Simulation summary

With BEEF-vdW, we obtain for tetragonal barium indium oxide (space group P4/mmm, tetragonal) a ΔH<sub>f</sub> of -2.10 eV per atom.
Calculations on orthorhombic CoGeTe (space group Pbca, orthorhombic) with PBEsol+DMFT yield a maximum long-time d-shell magnetic moment in the paramagnetic phase of 0.040 μB and a maximum instantaneous local moment of a d shell of 1.286 μB.
With LDA, we obtain for a neutral P vacancy (site 2 of 2) in MgP2 (space group Pna21) (48-atom cell) a cell spin magnetic moment of 1 μB and a largest single-site spin moment (m<sub>max</sub>) of 0.298 μB.
With HSE06, we obtain for P substituting for N in Zr4BN2 (space group P21/m) (1 in 8) an average DOS within approximately ±0.4 eV of the Fermi level of 0.308 states/eV per atom.
With GGA-PBEsol, we obtain for a gallium-for-germanium substitution (4-fold site) in orthorhombic Ca<sub>2</sub>CuZn<sub>4</sub>Ge<sub>3</sub> (space group C222, orthorhombic) (site fraction 1/9) a substitution energy E<sub>sub</sub> of 0.01 eV.
Calculations on tetragonal Cs<sub>3</sub>InBr<sub>4</sub> (space group I4/mmm, tetragonal) with HSE06 yield an incompressibility of 12 GPa.
With r²SCAN+D3(BJ), we obtain for SnSe5 (space group C2/m) (remark: doubtful) a hole effective mass m<sub>h</sub>* harmonically averaged over directions of 0.485 m₀.
With HSE06, we obtain for tetragonal Ba<sub>2</sub>TeH<sub>2</sub> (101) (space group I4/mmm, tetragonal) (thickness t = 12.4 Å) an E<sub>vac</sub> − E<sub>VBM</sub> of 3.01 eV.
With r²SCAN+D3(BJ), we obtain for a sheet of ZnAs2F12 (space group P-1) (2 layers) (remark: doubtful) a hole effective mass m<sub>h</sub>* harmonically averaged over directions of 6.468 m₀.
Calculations on orthorhombic TiTaNi<sub>2</sub>Si<sub>2</sub> (010) (space group Amm2, orthorhombic) (thickness t = 7.9 Å) with LDA yield a WF of 4.72 eV.
Calculations on Sr2ZnO2I2 (space group I4/mmm) with rVV10 (remark: without LO-TO splitting) yield a highest phonon wavenumber at q = 0 (without LO–TO splitting) of 431 cm-1.
With r²SCAN, we obtain for trigonal Ba<sub>2</sub>SrSb<sub>2</sub> (10-10) (space group P-3m1, trigonal) (thickness t = 9.9 Å) a WF of 3.31 eV.
With HISS, we obtain for an atomically thin sheet of germanium(II) sulfide (remark: doubtful) an E<sub>vac</sub> − E<sub>VBM</sub> of 7.41 eV.
With v2-sregTM, we obtain for orthorhombic Si<sub>3</sub>C<sub>2</sub>Ge (110) (space group Pmn2<sub>1</sub>, orthorhombic) (thickness t = 8.9 Å) a WF of 4.40 eV.
Calculations on hexagonal YScCTe (11-20) (space group P6<sub>3</sub>mc, hexagonal) (thickness t = 5.5 Å) with HSE06 (remark: doubtful: this k-mesh is coarse for a metal) yield an E<sub>vac</sub> − E<sub>VBM</sub> of 4.45 eV.
With HSE06, we obtain for orthorhombic Tl<sub>2</sub>S<sub>2</sub>Te (110) (space group Cmc2<sub>1</sub>, orthorhombic) (thickness t = 5.9 Å) a calculated bandgap of 2.24 eV.